Calculations on a (1 1 1) slab of BCo6Ta2 [Fm-3m] (slab thickness = 16.9 Å) with r²SCAN (remark: doubtful) yield a work function Φ of 5.3 eV.
With r2SCAN+rVV10, we obtain for a neutral nickel-on-zirconium antisite defect in ordered Hf0.5Zr0.5Ni2 [F-43m] (24-atom cell, chemical potentials of the pure elements) an E_form of -0.2 eV.
Calculations on the (110) surface of V5Al4 [I4/mmm] (12.2 Å film) with HSE yield a calculated E_gap of 0.0 eV.
Calculations on a neutral bismuth monovacancy in As2Ba5Bi [I4/mcm] (32-atom cell, chemical potentials of the pure elements) with SCAN (remark: doubtful: it includes the strain energy of another functional's geometry) yield an E_form of 3.5 eV.
Calculations on a (11-20) slab of CaCl6CsSb [P312] (slab thickness = 10.5 Å) with optPBE-vdW (remark: doubtful: it includes the strain energy of another functional's geometry) yield a surface energy σ of 0.3 J m⁻².
With HSE12s, we obtain for BaMg [P4/mmm] a calculated E_gap of 0.0 eV.
With r²SCAN, we obtain for Mo3Al2C [P4132] a formation enthalpy of -0.2 eV/atom.
Calculations on Ga2PSb [P3m1] with PET-OMat-S (machine-learned potential) yield a V/N of 25 Å³/atom.
With r2SCAN+SOC, we obtain for a neutral calcium monovacancy in As4CaY2Zr [P2/m] (32-atom host supercell) a DOS within ~0.4 eV of EF of 0.274 states/eV per atom.
Calculations on a (11-20) slab of BiBr6HgRb [P312] (slab thickness = 11.0 Å) with HSE yield an IP of 7.4 eV.
Calculations on sodium on the rubidium site in ClIRb [P-1] (1-in-10 replacement) with DD-r2SCANH yield a calculated largest gap near EF of 4.240 eV and a calculated E_gap (HOMO-LUMO) of 4.240 eV.
With r2SCAN+SOC, we obtain for a neutral germanium monovacancy (next to 1 C) in CGe3Si8 [Cm] (36-atom host supercell) a DOS within ~0.4 eV of EF of 0.153 states/eV per atom.
Calculations on iron on the tantalum site (site 1 of 2) in 6R-S2Ta [R3m] (1-in-8 replacement) with r²SCAN yield a DOS within ~0.4 eV of EF of 0.400 states/eV per atom.
Calculations on lithium on the palladium site in B20 AlPd (1-in-16 replacement) with r²SCAN yield a DOS within ~0.4 eV of EF of 0.224 states/eV per atom.
Calculations on Hf4NiPtSi6 [Fmm2] with r²SCAN yield a formation enthalpy of -0.7 eV/atom.
With SOGGA, we obtain for a (1 0 0) slab of tetragonal CoO6OsSr2 (slab thickness = 8.2 Å) (remark: doubtful) a work function Φ of 4.4 eV.
Calculations on Hf3In3Rh2 [P-62m] with r²SCAN yield a lattice parameter along the a axis of 7.438 Å and a lattice constant c of 3.267 Å.
With optB88-vdW, we obtain for bromine on the sulfur site (site 2 of 3) in In2S3 [Pbam] (1-in-24 replacement) (remark: doubtful: it includes the strain energy of another functional's geometry) a substitutional energy of 0.3 eV.
With HSE, we obtain for the (010) surface of Cu2CdGeSSe3 [Cm] (16.0 Å film) a calculated E_gap of 1.5 eV.
Calculations on a (1 1 0) slab of Hf3InZn2 [P4/mmm] (slab thickness = 8.5 Å) with r2SCAN+rVV10 yield a DOS within ~0.2 eV of EF of 0.854 states/eV per atom.
Calculations on Bi substituting for Si (site 1 of 2) in B3Si [Imma] (1 in 16) with GGA-PBEsol yield a substitutional energy of 2.7 eV.
With HSE, we obtain for a neutral cobalt monovacancy in CoInS3Ti [P2_1/m] (36-atom cell, chemical potentials of the pure elements) (remark: doubtful: it includes the strain energy of another functional's geometry) an E_form of 0.8 eV.
Calculations on a neutral ytterbium monovacancy in Cu2LiP2Yb [P-3m1] (24-atom host supercell) with GGA-PBEsol yield a DOS within ~0.4 eV of EF of 1.334 states/eV per atom.
With HISS, we obtain for a nanosheet of ordered In0.5Ga0.5S0.5Se0.5 [P3m1] (1-layer) an electron band mass of 0.21 m₀.
Calculations on chlorine on the oxygen site in AsOSc2 [R-3m] (Cl doping level: 14.3%) with r2SCAN+D3(BJ) yield a DOS within ~0.4 eV of EF of 0.353 states/eV per atom.
Calculations on Sc4Si3Ge [Cm] with r²SCAN yield a DOS within ~0.4 eV of EF of 0.486 states/eV per atom and a mixing enthalpy with respect to Cmcm ScSi and Cmcm ScGe of 4.687 meV/atom.
Calculations on the (010) surface of La2YRhPd2Sn3 [Amm2] (6.5 Å film) with r2SCAN+SOC yield a DOS within ~0.2 eV of EF of 0.674 states/eV per atom.
Calculations on a nanosheet of I4LiY [P2/m] (2 ML) with rev-vdW-DF2 yield an IP of 6.5 eV.
With GGA-PBEsol, we obtain for Cr2Hf2N5Zr [R-3m] a lattice parameter along the a axis of 3.118 Å and a lattice constant c of 36.87 Å.
Calculations on a neutral silicon monovacancy in ordered Sn0.25Ge0.5Si0.25O2 [P2/m] (48-atom cell, chemical potentials of the pure elements) with r²SCAN yield an E_form of 14.4 eV.
With LDA, we obtain for BGe2Mn6 [P-62m] a net magnetic moment μ of 1.7 μB per atom.
With HSE12, we obtain for a (10-10) slab of Ca3GaIn2Mg3 [P-62m] (slab thickness = 6.9 Å) (remark: doubtful) a DOS within ~0.2 eV of EF of 0.603 states/eV per atom.